r²SCAN+rVV10//rev-vdW-DF2 run on Al(CH₂CHCH₂)I* → Al(CH₂CHCH₂)* + I* on the Al-terminated NiAl(100) surface (remark: the same calculation in rev-vdW-DF2 missed its lab check; the top lies below the separated reactants or products) finished: activation barrier from the adsorbed reactant = -0.01 eV
LAK on r²SCAN geometries run on amorphous In-Ga oxide (In:Ga = 1:2), O atom (bonded to 1 In and 2 Ga; to 1 In and 3 Ga without the defect; 3.16 Å from the defect) at an O vacancy holding two H (charge +2; as one H on metal and a hydroxyl; the missing O was bonded to 2 Ga; nearest metals Ga at 1.8 Å, Ga at 2.0 Å, Ga at 2.7 Å, In at 3.3 Å and In at 3.5 Å) (remark: such values missed their lab check; a learned potential made the glass) finished: quadrupole coupling C_Q of ¹⁷O = 3.50 MHz
HSE06 on r²SCAN geometries run on amorphous Ga-Zn mixed oxide with a molar Ga-to-Zn ratio of 1:2, Zn atom (bonded to 4 O at 1.88 to 2.11 Å), quenched structure 4, no defects (remark: such values missed their lab check; a learned potential made the glass) finished: quadrupole coupling C_Q of ⁶⁷Zn = -26.9 MHz
ωB97M-V//r²SCAN+rVV10 run on HBr on unterminated 4H-SiC(112̄0), molecular adsorbate, areal density 0.93 nm⁻² (remark: the same calculation in r2SCAN+rVV10 missed its lab check; at best metastable, as a reacted form is lower in r2SCAN+rVV10) finished: adsorption energy (negative if bound) = -0.60 eV
DD-PBE0 on HSE06 geometries run on wurtzite GaN (space group P6₃mc, no. 186), (Beᵢ + Mn_Ga) complex, charge +1, spin 5/2, about Cs symmetry, nucleus: Ga with 4 N at 1.91 to 1.97 Å, 3.21 Å from the atom with the most spin (remark: the isotropic part lacks core polarization) finished: isotropic ⁶⁹Ga hyperfine coupling a = 13.7 MHz, axial ⁶⁹Ga hyperfine coupling b (A∥ = a + 2b) = 0.95 MHz
r2SCAN run on Zn in place of Si near the interface of amorphous SiO₂ atop amorphous InGaZnO₄ in model 2, z = 1.9 Å into a-SiO₂ (z = 0 at interface 2), bonding neighbors: 4 O (remark: one site in one model; a metastable level in HSE06; includes a wider rearrangement of the stack; not converged with the cell's size; the same calculation in HSE06 missed its lab check) finished: transition level above valence band of amorphous InGaZnO4 (-1/-2) = 0.84 eV
r2SCAN run on an O vacancy near the interface of amorphous HfO2 on amorphous SiO2, 2.7 Å into the amorphous HfO2 from interface 1 (remark: one site in one model; the glass itself may hold the carrier; the same calculation in HSE06 missed its lab check) finished: transition level above valence band of amorphous HfO2 (+1/0) = 3.61 eV
harmonic transition-state theory on r²SCAN+rVV10//rev-vdW-DF2 run on *SiH₄ → *SiH₃ + *H on Rh(211) predosed with chlorine to 5.6 atoms nm⁻², cell cross-section 1.07 nm^2 (remark: the same calculation in rev-vdW-DF2 missed its lab check on clean surfaces' barriers; any barrier to entering the layer is left out; no saddle, as the path falls straight to the products; the slab's lower magnetic state isn't used) finished: log10 of the reaction probability per collision from the gas (300 °C, if the layer doesn't block it) = -0.2